DFT results

| compound | space group | theory | volume [Å³/atom] |
|---|---|---|---|
| BaSrSb | P4/nmm, tetragonal | WC | 38.5 |